Calculated properties

We ran r2SCAN on an In atom (bonded to 5 O; to 6 O without the defect; 2.35 Å from the defect) at an O vacancy (charge +2; the missing O was bonded to 2 In and 1 Ga; nearest metals In at 2.1 Å, In at 2.4 Å, Ga at 2.6 Å, Ga at 3.6 Å and In at 3.7 Å) in a-InGaO (In:Ga = 1:1) (remark: such values missed their lab check, which had only other elements; a learned potential made the glass; includes a lasting rearrangement of the glass) and found that its C_Q(¹¹⁵In) is 209 MHz and its asymmetry parameter of the nuclear quadrupole interaction is 0.38.

When a free-standing (110) film of 4 cation layers cut from rutile (P42/mnm) TiO2 (in-plane lattice relaxed, with areas as cut, bare) is calculated with one-shot HSE06 on r2SCAN+rVV10 orbitals and geometries (remark: not checked against measurements; one-shot gaps come out too wide in this compound; the k-mesh can miss a band edge), the electron affinity from the bulk CBM, averaged over both surfaces is 4.34 eV.

When glide on (111) with slip vector 1/2[1-10] in GaNi3 (Pm-3m, No. 221) (interplanar spacing 2.04 Å at the slip plane) is calculated with RPBE on r2SCAN geometries (remark: not checked against measurements), the unstable stacking fault energy γ_usf with relaxation only normal to the slip plane is 649 mJ/m² and the generalized stacking fault energy (GSFE) at the end of the slip path, relaxed only normal to the fault plane is 135 mJ/m².

When the gas-phase ion-pair formation e⁻ + Se(OMe) → Se⁻ + OCH3⁺ (rearranged) + e⁻ is calculated with PBE0-D3(BJ)//ωB97X-D3(BJ) (remark: not checked against measurements), the thermochemical threshold at 0 K is 7.68 eV.

We ran r2SCAN+rVV10 on the reaction YCl3* + PMe3(g) → YCl3(PMe3)* at a top Y atom (originally bonded to 5 O) on clean bixbyite Y2O3(111) (1.94 nm² supercell) (remark: not checked against measurements; a state may be metastable) and found that its reaction energy of the ligand uptake step is -0.93 eV.

When gadolinium-doped Hf0.5Zr0.5O2 in the polar Pca2_1 phase, Gd on 6.25% of cation sites with compensating V_O on 1.56% of O sites ((111) layer under equibiaxial strain of +2%, one Hf15Zr15Gd2O63 special quasi-random cell, domain-wall-free polarization reversal through the tetragonal phase) is calculated with LDA (remark: not checked against measurements; the tetragonal structure is distorted), the energy barrier for polarization reversal is 32.7 meV per formula unit, the energy of the polarization-reversed state with respect to the starting state, for a fixed dopant arrangement is 12.9 meV per formula unit and the P_s = ΔP/2 along the c axis is 46.0 μC/cm2.

When the reaction HfCp(OMe)3 → C8H13HfO3* + H* (by C-H scission; HfCp(OMe)3 = (cyclopentadienyl)trimethoxohafnium) at a full inhibitor layer of butanethiol (bound by BuSH → C4H9* + S* + ½ H2; 2.7 per nm²) on clean W(110) (surface cell area 1.48 nm²) is calculated with rev-vdW-DF2//r2SCAN+rVV10 (remark: not checked against measurements), the transition-state energy relative to the separated reactants is 0.47 eV, the activation energy E_a referenced to the adsorbed state is 1.23 eV, the shift of the transition-state energy by the inhibitor, inhibited less uninhibited surface, each at its best site is 3.14 eV and the ΔE, separated reactants → adsorbed products is -0.62 eV.

When an In atom (bonded to 4 O and 1 H; to 5 O without the defect; 2.20 Å from the defect) at an O vacancy holding one H (charge +1; as H on metal; the missing O was bonded to 1 In and 3 Zn; nearest metals Zn at 1.7 Å, Zn at 1.9 Å, In at 2.2 Å, Zn at 2.5 Å and Ga at 3.6 Å) in a-InGaZnO (In:Ga:Zn = 1:1:4) is calculated with LAK on r2SCAN geometries (remark: such values missed their lab check, which had only other elements; a learned potential made the glass), the C_Q(¹¹⁵In) is -241 MHz.

When an O vacancy in amorphous InGaZnO4 (168-atom sample no. 2) is calculated with r2SCAN + transition-state theory (remark: a learned potential made the glass; not checked against measurements), the log10 of the defect diffusivity in cm²/s, charge +2, 100 °C is -16.8, the log10 of the defect diffusivity in cm²/s, charge +2, 200 °C is -13.6, the log10 of the defect diffusivity in cm²/s, charge +2, 300 °C is -11.6 and the log10 of the defect diffusivity in cm²/s, charge +2, 400 °C is -10.2.

When gaseous HfCl2(NH2)2 (name: diamidodichlorohafnium) is calculated with ωB97X-D3(BJ), the distance from central Hf to ligand Cl is 2.359 Å, the distance from central Hf to ligand N is 2.016 Å, the bond angle ∠(Cl–Hf–Cl) is 113 deg, the minimum Cl-Hf-N angle is 109 deg, the largest ∠Cl–Hf–N is 110 deg and the bond angle ∠(N–Hf–N) is 106 deg.

We ran r2SCAN on the silicon–vacancy complex (Si_Hf–Va_O) in zircon-type HfSiO4 (charge +2, Cs symmetry, local vibrational mode: the 4th highest of 5, mostly of atoms other than the defect's Si, in a phonon gap) (remark: its lab check passed, but had no case like this) and found that its ν_harm is 786 cm^-1.

We ran r2SCAN+rVV10//rev-vdW-DF2 on Mo(acac)3(ad) → Mo(acac)2(ad) + acac(ad) at the molybdenum (110) surface (acac: acetylacetonate) (remark: this method puts whole depositions too far uphill) and found that its reaction energy E_rxn, non-interacting separate adsorbates is -1.04 eV.

We ran rev-vdW-DF2 on ZnP4 (P41212, No. 92) and found that its maximum phonon frequency without LO-TO splitting is 455 cm^-1, its E_ZPE is 0.046 eV per atom and its vibrational contribution to the molar entropy at 298 K, per mole of formula units is 139.3 J/(mol K).

We ran transition-state theory on r2SCAN+rVV10 on the reaction [C3H7O]* + Mo(CO)6 → [C3H7O]Mo(CO)5* + CO at a full inhibitor layer of isopropanol (bound by iPrOH + OH* → C3H7O* + H2O; 3.6 per nm²) on amorphous Al2O3 surface bearing 7.2 OH groups per nm² (surface cell area 1.11 nm², p = 10 Pa) (remark: not checked against measurements; one patch of a glass that a learned potential made; the slab has a lower form; with estimated vibrations) and found that its activation energy for reaction out of the adsorbed state from the Arrhenius equation at 250 °C is 1.70 eV, its log10 of the pre-exponential factor for the reaction from the adsorbed state in s⁻¹ at 250 °C is 12.3, its log10(k/s⁻¹) from the adsorbed state at 250 °C is -4.1, its log10 of the back-reaction rate constant in s⁻¹ at 250 °C is 10.7 and its base-10 logarithm of the reactive sticking coefficient, 250 °C is -16.8.

We ran RPBE on bare TaC(100) and found that its vacuum work function is 3.41 eV.

We ran transition-state theory on optB88-vdW//r2SCAN+rVV10 on the reaction Ru(tmm)(CO)3 → Ru(tmm)(CO)2* + CO* (Ru(tmm)(CO)3 = tricarbonyl(trimethylenemethane)ruthenium) at a full inhibitor layer of acetylacetone (enol) (bound by Hacac → C5H7O2* + ½ H2; 3.4 per nm²) on clean TiN(100) (surface cell area 1.78 nm², p = 10 Pa) (remark: not checked against measurements; from a constrained structure, not a true saddle; its electronic state is in doubt; the final products' energy is unknown; with estimated vibrations) and found that its log₁₀ of the net reaction rate per surface site (s⁻¹) at 150 °C, side reactions ignored is -35.8, its log₁₀ of the net reaction rate per surface site (s⁻¹) at 250 °C, side reactions ignored is -29.4 and its log₁₀ of the net reaction rate per surface site (s⁻¹) at 350 °C, side reactions ignored is -25.0.

We ran r2SCAN + a Boltzmann size-effect model on CrB-type AlHf (single-crystalline, specularity parameter p = 0, average over crystal orientations) (remark: not checked against measurements; its bulk resistivity comes from a calculation that missed its lab check) and found that its thin-film resistivity at 295 K and 5 nm thickness is 48.8 μΩ cm, its thin-film resistivity at 295 K and 10 nm thickness is 39.9 μΩ cm, its thin-film resistivity at 295 K and 20 nm thickness is 35.5 μΩ cm and its thin-film resistivity at 295 K and 50 nm thickness is 33.0 μΩ cm.

We ran r2SCAN on Ge (Fd-3m) (in tension along [210], other stresses relaxed) and found that its length of the most stretched Ge–Ge bond at 0% tensile strain is 2.460 Å, its length of the most stretched Ge–Ge bond at 1% tensile strain is 2.468 Å, its length of the most stretched Ge–Ge bond at 2.5% tensile strain is 2.481 Å, its length of the most stretched Ge–Ge bond at 5% tensile strain is 2.504 Å, its length of the most stretched Ge–Ge bond at 7.5% tensile strain is 2.528 Å and its length of the most stretched Ge–Ge bond at 10% tensile strain is 2.553 Å.

When gallium-doped Hf0.5Zr0.5O2 in the polar Pca2_1 phase, Ga on 6.25% of cation sites with compensating V_O on 1.56% of O sites (zero pressure, one Hf15Zr15Ga2O63 SQS) is calculated with LDA, the average clamped static dielectric constant is 24.8, the ε_11^S (static, a = long axis) is 20.5, the strain-clamped static dielectric constant ε_bb is 25.5 and the clamped static relative permittivity along the polar axis c is 28.5.

When gaseous MoMe⁺ (quintet, cation of: methylmolybdenum) is calculated with ωB97X-D3(BJ), the Mo–C distance is 2.071 Å.

We ran ωB97M-V//ωB97X-D3(BJ) on the gas-phase abstraction Pt(CH3)2(cod) + CH3 → Pt(CH2)(CH3)(cod) + CH4 (cod: 1,5-cyclooctadiene) and found that its Eckart-barrier tunneling enhancement factor at the highest saddle point at 100 °C is 8.2, its Eckart-barrier tunneling enhancement factor at the highest saddle point at 200 °C is 3.4, its Eckart-barrier tunneling enhancement factor at the highest saddle point at 300 °C is 2.3 and its Eckart-barrier tunneling enhancement factor at the highest saddle point at 400 °C is 1.8.

When the gas-phase dissociative ionization e⁻ + PH2(NCO) → PH(NCO) + H⁺ + 2 e⁻ is calculated with PBE0-D3(BJ)//ωB97X-D3(BJ) (remark: not checked against measurements), the thermochemical threshold at 0 K is 16.72 eV.

We ran PBE0-D3(BJ) on r2SCAN+rVV10 geometries on the reaction Zr-O + H2O → Zr-OH + H-O of one molecule with one Zr-O bond in ZrSiO4 in non-crystalline form (single reaction site picked for a low TS: breaking bond 2.09 Å, first shell of attacked Zr 5 O, first shell of leaving O 3 Zr, angles to the bond at leaving atom 98° and 149°) (remark: not checked against measurements; a learned potential made the glass; other bonds change too; the search is unsure in glasses with a metal) and found that its pre-reactive complex energy relative to the separated reactants (free molecule and empty glass) is -1.27 eV.

We ran r2SCAN+rVV10 on a freestanding (110)-oriented HfO2 thin film 7 cation layers thick, cut from the ferroelectric orthorhombic Pca2_1 phase (polar axis along c, clean surfaces) (remark: the same calculation in HSE06 missed its lab check; the k-mesh can miss a band edge) and found that its depth of the bulk valence band maximum below the higher of the two surface vacuum levels is 6.37 eV and its ionization energy from the bulk VBM at the surface with the lower vacuum level is 6.25 eV.

We ran r2SCAN with a full core hole on an O atom (neighbours Zn at 1.91 Å (which has 4 O), Zn at 1.98 Å (4 O), Zn at 1.99 Å (4 O), Zn at 2.08 Å (5 O)) in a-InGaZnO (In:Ga:Zn = 1:3:6) (melt-quench model no. 1, without defects, 1 eV smearing, energy calibration from the experimental ZnO peak position) (remark: such values missed their lab check; a learned potential made the glass) and found that its O K-edge XANES onset energy at σ = 0.25 Mb is 532.00 eV, its centroid energy of the O K-edge absorption spectrum between 528 and 548 eV is 538.43 eV and its photon energy at the only peak of the oxygen K-edge X-ray absorption spectrum is 536.0 eV.

When an O atom (neighbours Ga at 1.81 Å (which has 3 O), Ga at 1.86 Å (4 O), In at 2.23 Å (6 O); 3.09 Å from the defect) at an O vacancy (charge +1; the missing O was bonded to 2 In and 2 Ga; nearest metals Ga at 1.9 Å, In at 2.0 Å, In at 2.6 Å, Ga at 2.7 Å and Zn at 3.0 Å) in amorphous In-Ga-Zn oxide (In:Ga:Zn = 2:3:1) is calculated with r2SCAN (remark: not checked against measurements; a learned potential made the glass; this form is never the stable one in HSE06), the ¹⁷O Fermi contact term is -54.3 MHz, the principal ¹⁷O hyperfine coupling constant of smallest magnitude is -37.1 MHz, the intermediate-magnitude ¹⁷O A-tensor principal component is -37.6 MHz and the ¹⁷O HFC tensor principal value of greatest magnitude is -88.2 MHz.

We ran r2SCAN+rVV10 on single Al atom on suspended single-layer GaSe with one V_Se in the top face (remark: not checked against measurements; may not be converged; a trap on the path costs more to leave; from below, a trap on the path costs more to leave) and found that its through-layer migration barrier for an atom landing on the upper face, relative to its landing site is 1.78 eV and its through-layer migration barrier for an atom landing on the lower face, relative to its landing site is 1.35 eV.

We ran r2SCAN-D4//ωB97X-D3(BJ) on the gas-phase dissociative ionization e⁻ + AlH2(OiPr) → AlH2 + OiPr⁺ (rearranged) + 2 e⁻ (remark: not checked against measurements) and found that its thermochemical threshold at 0 K is 10.41 eV.

We ran HSE06 on r2SCAN+rVV10 geometries on Lu-substituted wurtzite AlN (8.33% cation-site substitution) ((0001) thin film, in-plane biaxial strain +2%, one Al44Lu4N48 quasirandom supercell, homogeneous ferroelectric switching along the path through the planar h-BN-like configuration) and found that its computed bandgap (at the transition state) is 4.12 eV.

We ran PBEsol on wurtzite-structure GaN containing 8.33 at.% calcium and 8.33 at.% tin relative to total cations (fully relaxed, single Ga40Ca4Sn4N48 SQS, single domain) (remark: not checked against measurements) and found that its elastic stiffness coefficient c11 (Voigt notation) is 290 GPa, its elastic stiffness coefficient c12 (Voigt notation) is 119 GPa, its elastic stiffness coefficient c13 (Voigt notation) is 97 GPa, its elastic stiffness coefficient c33 (Voigt notation) is 300 GPa and its elastic stiffness coefficient c44 (Voigt notation) is 76 GPa.

We ran r2SCAN ΔSCF on interstitial F in zinc-blende SiGe (F-43m) (an ordered alloy, charge +1, atom: Ge with 1 F at 1.97 Å and 3 Si at 2.37 Å, 2.0 Å from the defect) (remark: such values missed their lab check; metastable, as the same atoms form a lower defect; one k-point can split like atoms by about 0.3 eV) and found that its Ge 2p core-level shift relative to the perfect crystal is 1.11 eV, its initial-state term of ΔE_B(Ge 2p) (defective minus perfect crystal) is 1.11 eV and its final-state contribution to the Ge 2p core-level shift relative to the perfect crystal is 0.00 eV.

When an O atom (in C2F3O; bonded to C, and to Si of the surface) of reacted CF3COOH (split into OH (on Co and Si) and C2F3O (on Co and Si)) on Si-terminated bare CoSi2(111) surface (outermost trilayer Si-Co-Si) (surface coverage 0.91 nm⁻²) is calculated with r2SCAN+rVV10 (remark: other products may be lower), the length of the O–C bond is 1.31 Å, the distance from adsorbate O to the bonded surface Si atom is 1.77 Å and the height above the topmost non-hydrogen atom of the adsorbate-free surface is 1.6 Å.